- trigonal Pt$_{3}$V$_{2}$S$_{4}$Se$_{6}$ (P3m1), -0.75% biaxial strain in the (0001) plane: rev-vdW-DF2 magnetization M 0.16 μ_B/atom
- trigonal Cd$_{2}$Pb$_{4}$Se$_{5}$Te (P$\bar{3}$m1): r²SCAN V/N 28.0 A^3/atom
- tetragonal SnCd$_{2}$S$_{2}$Te (I4/mmm): rMS-RPBEl ΔE$_{f}$ -0.26 eV per atom
- monoclinic Al$_{3}$InN$_{3}$Sb (Cm): WC ΔE$_{f}$ -0.76 eV per atom
- epsilon1-copper germanide, +2.4% uniaxial strain along [010]: GGA-PBEsol theoretical band gap E$_{g}$ 0.00 eV
- triclinic InAlFe$_{3}$Si$_{3}$ (P$\bar{1}$): GW (G0W0 from HSE06) theoretical band gap E$_{g}$ 1.08 eV
- triclinic ordered Zr$_{0.5}$Ti$_{0.5}$Si$_{2}$ (P$\bar{1}$): HSE theoretical band gap E$_{g}$ 0.00 eV
- trigonal CaSrNI (P$\bar{3}$m1), P3m1 order with 50% unlike pairs: r²SCAN ΔE$_{f}$ -1.41 eV per atom
- cubic Ag$_{3}$Nb (Fm$\bar{3}$m): SCAN V/N 17.1 A^3/atom
- Ni8AuAgSn2 (P3m1): LDA density of states N(E) averaged over approximately E$_{F}$ ± 0.4 eV 1.053 states/eV per atom
- monoclinic AuPd$_{3}$Cr (C2/c), no spin: r2SCAN-L (remark: doubtful: it includes the strain energy of another functional's geometry) energy referenced to the state obtained from a ferromagnetic (FM) initial guess 1008 meV per Cr atom
- monoclinic C$_{8}$H$_{8}$N$_{2}$O$_{2}$ (C2/c): HSE06+D3(BJ) CBM effective mass 2.35 m0
- PtSSe (P3m1), +1% uniaxial strain along [11-20]: r2SCAN+D3(BJ) strain energy per atom 0.886 meV atom⁻¹, axial stress under uniaxial loading (tensile positive) 1.435 GPa
- Rb2NaNF6 (Fm-3m): HSE ΔE$_{f}$ -1.46 eV per atom
- orthorhombic Zn$_{5}$MgS$_{6}$ (C222), -2% uniaxial strain along [001]: GGA-PBEsol harmonic average of the effective mass of holes over crystal directions 0.435 m0, optical transition energy (median) 6.206 eV, strain energy per atom 1.271 meV atom⁻¹, axial stress under uniaxial loading (tensile positive) -0.959 GPa
- KNaSrCaI6 (R3), -1% uniaxial strain along [11-20]: GGA-PBEsol strain averaged over the two transverse directions 0.385 %
- Ba2SrS3 (P-3m1): r²SCAN theoretical minimum direct energy gap 2.847 eV
- Mn5In (Cmmm), -1% uniaxial strain along [010]: r²SCAN (remark: doubtful: it relaxed to a cell whose proportions differ from the given one's by over 8%) V/N 16.1 A^3/atom
- monoclinic H$_{8}$Zn$_{3}$P$_{2}$O$_{12}$ (P2$_{1}$/c): r2SCAN+rVV10 (remark: doubtful) harmonic average of the effective mass of holes over crystal directions 5.343 m0
- monoclinic C$_{18}$H$_{8}$N$_{4}$S$_{2}$ (C2/m), at 1 GPa: HSE06+D3(BJ) theoretical band gap E$_{g}$ 1.43 eV
- orthorhombic MnNF (Pmn2$_{1}$), at 2 GPa: HSE theoretical band gap E$_{g}$ 1.29 eV
- tetragonal FeCs$_{2}$BrF$_{6}$ (I4/mmm), spins ferromagnetic: WC largest on-site spin moment 3.910 μB
- SrPtCl6 (R-3m): r2SCAN+D3(BJ) (remark: doubtful) harmonic average of the effective mass of holes over crystal directions 3.031 m0
- Cs2PuCl6 (P-3m1): r²SCAN ΔE$_{f}$ -2.30 eV per atom; vs observed: formation enthalpy -466.9 kcal/mol (298 K, solution calorimetry)
- rhombohedral Tl$_{4}$CdP$_{4}$Se (R3m), +2.4% uniaxial strain along [1-100]: SevenNet-0+D3(BJ) (machine-learned potential) V/N 28.3 A^3/atom
- rhombohedral HgCo$_{2}$RhSc$_{4}$ (R$\bar{3}$m), -1.2% biaxial strain in the (0001) plane: HSE12 density of states N(E) averaged over approximately E$_{F}$ ± 0.2 eV 0.301 states/eV per atom, spin polarisation of the electronic states near the Fermi level 18.12 %, largest on-site spin moment 1.857 μB
- monoclinic Ni$_{3}$CoTaZr (Cm), Cm order with 33% unlike pairs: EAM (force field) V/N 13.1 A^3/atom
- Mg3Mn3Se2Te4 (P3m1): GGA-PBEsol ΔE$_{f}$ -0.46 eV per atom
- tetragonal ordered CdS$_{0.5}$Te$_{0.5}$ (P4/mmm): MACE-MPA-0 (machine-learned potential) ΔE$_{f}$ -0.33 eV per atom
- kyanite (Al$_{2}$SiO$_{5}$), +1% biaxial strain in the (001) plane: r²SCAN (remark: doubtful: a label or description may not fit the structure that was computed) harmonic average of the effective mass of holes over crystal directions 2.551 m0, strain energy per atom 1.991 meV atom⁻¹, ⟨σ$_{∥}$⟩ (tension positive) 3.813 GPa
- triclinic CuV$_{2}$O$_{6}$ (copper metavanadate) (P$\bar{1}$), +2% uniaxial strain along [001]: PBEsol+DMFT largest lasting magnetic moment of any d shell in the paramagnetic regime 0.805 μB, maximum instantaneous local moment of a d shell 0.934 μB
- monoclinic Mo$_{3}$TiGe$_{8}$ (Pm): r²SCAN a 6.396 Å, lattice parameter b 3.445 Å, unit-cell edge length c 8.682 Å, crystal density 7.958 g/cm³, mean NN distance 2.599 Å, lattice parameter β (conventional cell) 90.11 degrees